{"compound": "gaseous PdMe2⁺", "system": "doublet, cation of: dimethylpalladium", "method": "ωB97X-D3(BJ)", "zero point energy (ZPE) [eV]": 1.939}
{"compound": "amorphous InGaZnO₄", "system": "O atom (bonded to 2 Ga and 1 Zn; 3.42 Å from the defect) at an O vacancy holding one H (charge +1; as H on metal; the missing O was bonded to 1 Ga and 2 Zn; nearest metals Zn at 1.9 Å, Zn at 2.1 Å, Ga at 2.1 Å, Zn at 2.8 Å and In at 3.3 Å)", "method": "DFT (r2SCAN)", "remark": "not checked against measurements; a learned potential made the glass; includes a lasting rearrangement of the glass; without the cell's charged background, about 0.2 eV higher per unit of positive charge; with the core hole its sign may differ", "initial-state O 1s core-level shift (CLS) from the mean O binding energy in the defect-free film [eV]": 0.30, "initial-state ΔBE(O 1s) vs. the same atom without the defect [eV]": 0.20}
{"compound": "amorphous Si₃N₄ film surface with NH₂ and NH site densities of 4.3 and 4.3 nm⁻², respectively", "system": "MoCl5 adsorbed on a full inhibitor layer of benzenethiol (bound by PhSH + NH2* → C6H5S* + NH3; 3.4 per nm²), less one molecule per cell,, A = 1.16 nm² per cell", "method": "transition-state theory on optB88-vdW//r²SCAN+rVV10", "remark": "not checked against measurements; one patch of a glass that a learned potential made; the slab has a lower form; with estimated vibrations", "Arrhenius E_des for intact molecular desorption at 400 °C [eV]": 1.35, "250 °C rate constant for desorption as the intact molecule, as log10(k/s⁻¹)": 6.0, "400 °C rate constant for desorption as the intact molecule, as log10(k/s⁻¹)": 9.0, "550 °C rate constant for desorption as the intact molecule, as log10(k/s⁻¹)": 10.8}
{"compound": "Se-doped ZnO (P63mc, 1.39% of O sites substituted, 5.9×10²⁰ cm⁻³)", "system": "non-SOC calculation, ordered array of neutral impurities, host at its undoped r2SCAN lattice constants", "method": "TASK on r²SCAN geometries", "remark": "not checked against measurements", "host-band free-carrier density normalised to the dopant density": 0.00}
{"compound": "[NiBr(H₂O)₅]+ in aqueous media", "system": "octahedral, spin multiplicity 3", "method": "B3LYP-D4/C-PCM with no outer waters", "highest harmonic vibrational frequency [1/cm]": 3824}
{"compound": "Al₂O₃", "space_group": "R3̄c", "system": "corundum structure, uniaxial compression along [0001], all other stress components relaxed", "method": "RPBE", "compressive load per unit instantaneous area at 0.8% axial shortening [GPa]": 3.22, "compressive load per unit instantaneous area at 2% axial shortening [GPa]": 8.14, "compressive load per unit instantaneous area at 4% axial shortening [GPa]": 16.4, "compressive load per unit instantaneous area at 6% axial shortening [GPa]": 24.9, "compressive load per unit instantaneous area at 8% axial shortening [GPa]": 33.2, "compressive load per unit instantaneous area at 10% axial shortening [GPa]": 41.8}
{"compound": "diamond (C)", "system": "Cl_C defect, charge +2, spin 1/2, about C3v symmetry, nucleus: C with 4 C at 1.52 to 1.54 Å, 3.67 Å from the atom with the most spin, mean of 3 alike", "method": "r²SCAN on HSE06 geometries", "remark": "in a test radical the isotropic part was over 25% off the all-electron value", "¹³C isotropic hyperfine parameter a_iso [MHz]": 11.8, "b(¹³C) (where A∥ = a + 2b) [MHz]": 1.39}
{"compound": "ZrO₂", "space_group": "P4₂/nmc", "system": "Nb_Zr defect", "method": "r²SCAN with HSE06 band edges", "remark": "this method missed its lab check on levels", "ZPL position for hole capture by a center of charge 0 [eV]": 4.24, "Franck–Condon relaxation energy on hole trapping by the 0 charge state [eV]": 0.96, "average vibrational quantum for hole capture by a center of charge 0 [meV]": 70, "lower bound on the Huang–Rhys factor S for hole capture in charge state 0": 13.8, "classical hole capture barrier from the configuration coordinate diagram (initial charge 0) [eV]": 2.80, "spectral width of the emission at T = 300 K (h⁺ capture, initial q = 0) [eV]": 0.65}
{"compound": "organosilicate glass (SiCOH) with two methyl groups to three Si (modelled as Si27C18O45H54)", "system": "one CO2 molecule, at one cell's bottleneck, centred 1.99 Å from the nearest atom of the undisturbed glass, closest contact O to H 2.29 Å, at the transition state", "method": "r²SCAN+rVV10", "remark": "the glass is a bond-switching model; one of the path's saddles is unconfirmed, so the barrier may be too low; a lower path may be missing", "molecular Bader charge [e]": -0.03, "length of the molecule's longest bond [angstrom]": 1.169, "maximum host-atom displacement [angstrom]": 1.23, "host strain energy [eV]": 0.20}
{"compound": "adsorbed MoO₂Cl on Si-terminated Mo₃Si(110)", "method": "RPBE//rev-vdW-DF2", "remark": "the same calculation in rev-vdW-DF2 missed its lab check", "adsorption energy (negative values indicate binding) [eV]": -2.93, "formation energy (reference phases: Mo(s), HCl(g), H₂O(g), H₂(g)) [eV]": -1.63}
{"compound": "one Bi adatom on unsupported graphene with a double vacancy whose 4 dangling bonds are each capped by one H", "system": "initial adsorption site, periodic layer of 74 atoms per supercell", "method": "r²SCAN+rVV10", "work function of the face carrying the atom [eV]": 4.00}
{"compound": "Si", "system": "B_Si–Zn_Si, most favourable atomic arrangement for each defect charge", "method": "DD-r²SCAN", "remark": "the spin is unsure", "charge-state transition level (-/0) referenced to the VBM [eV]": 0.23, "pressure dependence of the (0/-1) level above EV, d(ET − EV)/dP [meV/GPa]": -1, "pressure coefficient of EC − ε(0/-1) [meV/GPa]": -16}
{"compound": "gas-phase reaction HfCl3(OiPr) → HfCl3(OH) + propene", "method": "ωB97M-V//PBE0-D3(BJ)", "remark": "not checked against measurements", "one-step enthalpic barrier at 298 K [kJ mol⁻¹]": 233.8, "single-step Gibbs free energy barrier at 298 K and 1 bar [kJ mol⁻¹]": 233, "single-step Gibbs free energy barrier at 500 K and 1 bar [kJ mol⁻¹]": 232, "single-step Gibbs free energy barrier at 700 K and 1 bar [kJ mol⁻¹]": 231}
{"compound": "solution-phase reaction H₂O + Si(OH)(CH₂SiH₃)₃ → SiH₃(CH₃) + Si(OH)₂(CH₂SiH₃)₂ (solvent: water)", "system": "1 mol dm⁻³ in pure water, undissociated forms, no explicit solvent", "method": "LC-ωPBE-D3(BJ)/SMD//B3LYP-D4", "remark": "checked against only a few measurements", "Gibbs free energy of reaction at 25 °C [kJ mol⁻¹]": -88.0}
{"compound": "H_i in a-Ga₂O₃", "system": "number of atoms: 180, sample index: 4", "method": "HSE06 + transition-state theory with r²SCAN prefactors", "remark": "a learned potential made the glass; the activation energy is too high, to judge by measurements", "common logarithm of the defect's diffusion coefficient in cm² s⁻¹, charge state +1, 100 °C": -17.1, "common logarithm of the defect's diffusion coefficient in cm² s⁻¹, charge state +1, 200 °C": -14.0, "common logarithm of the defect's diffusion coefficient in cm² s⁻¹, charge state +1, 300 °C": -11.9, "common logarithm of the defect's diffusion coefficient in cm² s⁻¹, charge state +1, 400 °C": -10.5}
{"compound": "amorphous SiO₂ surface with F at an areal density of 4.1 atoms/nm²", "system": "Mo atom (in Cl3MoO; bonded to O and 3 Cl, and to O of the surface) of reacted MoOCl4 (split into Cl3MoO (on O) and Cl (on Si)), at a coverage of 0.69/nm²", "method": "r²SCAN ΔSCF on r²SCAN+rVV10 geometries", "remark": "its lab check passed, but had no case like this; one small patch, and a learned potential made the glass; the surface is metastable, as it has a lower form; its calibration, in a metal, may not carry over; other products may be lower; less sure, as electrons probably drifted into a level that the hole pulls down; functionals disagree widely; less sure for a transition metal in a compound", "Mo 3d5/2 BE (vs. E_vac of the adsorbate-free surface, one-point calibration to experiment) [eV]": 239.59}
{"compound": "amorphous In-Ga-Zn-O (In:Ga:Zn = 5:1:3)", "system": "O atom (bonded to 2 In and 1 Ga; 3.04 Å from the defect) at interstitial H (charge -1; as a hydroxyl; nearest metals Ga at 2.4 Å, Ga at 2.5 Å, In at 2.6 Å, Zn at 3.0 Å and In at 3.1 Å)", "method": "HSE06 on r²SCAN geometries", "remark": "such values missed their lab check; a learned potential made the glass; it may ionize in a larger cell; metals trap two of the electrons, and in HSE06 such forms are almost never as stable as charge +1; includes a lasting rearrangement of the glass", "nuclear quadrupole coupling constant C_Q of ¹⁷O [MHz]": 5.70}
{"compound": "reaction TiCpCl2* + AlH3Cl* → TiHCpCl2* + AlH2Cl* on Al-terminated Al3Ti(110)", "method": "optB88-vdW//rev-vdW-DF2", "remark": "this method puts whole depositions too far uphill", "surface reaction energy ΔE, each adsorbate in its own cell [eV]": -0.21}
{"compound": "conversion of Al(CH₃CH(CH₂)CH₃)3* and TiF₄* to Al(CH₃CH(CH₂)CH₃)3F* and TiF₃* on aluminum-terminated γ-TiAl(110)", "method": "harmonic transition-state theory on r²SCAN+rVV10//rev-vdW-DF2", "remark": "the same calculation in rev-vdW-DF2 missed its lab check on barriers; the energy of spin polarization is rev-vdW-DF2's; a lower path, on which other bonds change too, may exist; a much lower path may exist; the slab's lower magnetic state isn't used; further bonds break past the saddle", "log10 of the reverse rate coefficient in s⁻¹ per surface site at 300 °C, for unit coverages of the reacting species": -4.3}
{"compound": "fluorinated bixbyite In₂O₃(111) slab with a bridging F surface density of 3.4 nm⁻²", "system": "etch step *InF + *O + HF(g) + H2O(g) → *InF-F + *O-H + H2O(g) (HF splitting its H-F bond over InF and O, with H2O as the proton's relay), at a site with one In that starts bonded to O at 2.15, O at 2.16, O at 2.20, O at 2.25, O at 2.27 and F at 2.28 Å, 1.78 nm² cell", "method": "r²SCAN+rVV10", "remark": "not checked against measurements; other bonds change too; the path is probably at a poor site; the product isn't quite the equation's", "overall reaction energy (isolated reactants to isolated products) [eV]": -1.19, "reaction energy ΔEr (free reactants to adsorbed products, desorption excluded) [eV]": -1.70, "energy required to desorb the volatile reaction product [eV]": 0.52}
{"compound": "Ga,Sc-codoped polar orthorhombic (Pca2_1) ZrO₂ with Ga on 6.25% and Sc on 6.25% of the cation sites and compensating vacancies on 3.12% of the O sites", "system": "zero external stress, random alloy modelled by one Zr₂₈Ga₂Sc₂O₆₂ SQS", "method": "r²SCAN+rVV10", "remark": "the polar phase is strongly distorted", "effective coordination number of O": 3.3, "average first-shell bond length of O [angstrom]": 2.119}
{"compound": "amorphous oxide of In and Ga in the atomic ratio 1:5", "system": "Ga atom (neighbours O at 1.85, 1.88 and 1.91 Å; H at 1.57 Å; nearest metal In at 3.18 Å; 1.56 Å from the defect) at an O vacancy holding one H (charge 0; as H on metal; the missing O was bonded to 1 In and 2 Ga; nearest metals Ga at 1.9 Å, In at 2.1 Å, Ga at 2.1 Å, Ga at 3.1 Å and Ga at 3.6 Å)", "method": "HSE06 on r²SCAN geometries", "remark": "a learned potential made the glass; this form is never the stable one in HSE06", "integrated s spin density within the atom's PAW sphere [electrons]": 0.012, "p contribution to the atom's net spin in its projector augmented-wave (PAW) sphere [electrons]": 0.020, "local d spin magnetization in the PAW sphere [electrons]": 0.002}
{"compound": "Ru interstitial in a-Y₂Si₂O₇", "system": "charge state q = +2, electron chemical potential at midgap, average over the cells' most stable sites", "method": "DFT (r2SCAN)", "remark": "not checked against measurements; a learned potential made the glass", "dissolution energy relative to bulk Ru [eV]": 3.26, "incorporation energy relative to an isolated Ru atom [eV]": -3.01}
{"compound": "C-type Y₂O₃", "system": "v_O–v_Y, charge -1, on the Y site with 6 O at 2.25 to 2.33 Å, atom: Y with 5 O at 2.14 to 2.28 Å, 2.5 Å from the defect", "method": "PBEsol ΔSCF on r²SCAN geometries", "remark": "such values missed their lab check, which had only other elements", "yttrium 3d core-electron binding energy minus its value at the same site in the defect-free lattice [eV]": 0.16, "Y 3d XPS chemical shift vs. the mean of all yttrium sites in the defect-free crystal [eV]": 0.13}
{"compound": "gas-phase dissociative electron attachment e⁻ + GeCl3(NMe2) → GeCl2(NMe2) + Cl⁻", "method": "r²SCAN-D4//ωB97X-D3(BJ)", "remark": "not checked against measurements", "0 K thermochemical limit for the reaction [eV]": 0.04}
{"compound": "amorphous HfO₂ film surface with an areal OH density of 6.7/nm²", "system": "reaction SiMe3Cl → SiMe3* + Cl* (SiMe3Cl = chlorotrimethylsilane), A = 1.19 nm², P = 10 Pa", "method": "transition-state theory on rev-vdW-DF2//r²SCAN+rVV10", "remark": "this method missed its lab check on sticking probabilities; a lower path may exist; one patch of a glass that a learned potential made; with estimated vibrations", "lg(k/s⁻¹) for the reaction starting from the adsorbed state, 250 °C": 1.8}
{"compound": "an isolated pair of neutral Pd and Sn atoms", "system": "lowest electronic state found", "method": "scalar-relativistic r²SCAN", "HOMO energy at 0.35 Å [eV]": -5.30, "HOMO energy at 0.4 Å [eV]": -4.95, "HOMO energy at 0.45 Å [eV]": -4.31, "HOMO energy at 0.5 Å [eV]": -5.02, "HOMO energy at 0.6 Å [eV]": -4.90, "HOMO energy at 0.7 Å [eV]": -3.25}
{"compound": "additional O atom in a-TiN", "system": "1 cell, minimum-energy site, neighbor distances d(Ti) = 1.91, 1.95, 2.31 Å, excl. ZPE", "method": "RPBE on rescaled r²SCAN geometries", "remark": "not checked against measurements; a most stable site has a host atom moved to another place, and a lower one may have been missed; a learned potential made the glass", "lowest site solution energy per atom referenced to gaseous O₂ in its triplet state [eV]": -4.28}
{"compound": "4H-SiC(0001), with one H on each top Si atom, after adsorbing 4.1 HF per nm²", "system": "reaction HF(g) → HF(surface, split or whole), surface area of 0.98 nm² per cell", "method": "RPBE//r²SCAN+rVV10", "remark": "r2SCAN+rVV10 missed its lab check on metals; a rebuilt layer, which a real surface needn't reach; on the hexagonally stacked one of this polytype's two terraces", "avg. reaction energy, zero to current coverage [eV]": -0.68, "mean reaction energy between 3.1 nm⁻² and this coverage [eV]": -0.68}
{"compound": "the reaction Ti(CH3)* → Ti(CH2)* + H* on Si-terminated C54-TiSi2(111)", "method": "optB88-vdW//rev-vdW-DF2", "remark": "this method puts whole depositions too far uphill", "surface reaction energy ΔE, each adsorbate in its own cell [eV]": 0.29}
{"compound": "pair of neutral Cr and Ru atoms in vacuum", "system": "lowest-lying state found, classical elastic scattering, repulsive part of the interaction, vs. relative kinetic energy", "method": "scalar-relativistic LDA", "remark": "not checked against measurements", "σMT(E = 100 eV) [Å²]": 3.52, "σMT(E = 300 eV) [Å²]": 2.33, "σMT(E = 1000 eV) [Å²]": 1.35, "σMT(E = 3000 eV) [Å²]": 0.706}
{"compound": "amorphous In-Ga-Zn-O (In:Ga:Zn = 2:1:1)", "system": "Ga atom (bonded to 4 O; 3.70 Å from the defect) at interstitial H (charge +1; as a hydroxyl; nearest metals Ga at 2.4 Å, In at 2.5 Å, Zn at 2.6 Å, In at 2.6 Å and Zn at 3.0 Å)", "method": "HSE06 on r²SCAN geometries", "remark": "such values missed their lab check; a learned potential made the glass", "⁷¹Ga NMR quadrupolar coupling parameter C_Q [MHz]": 17.9}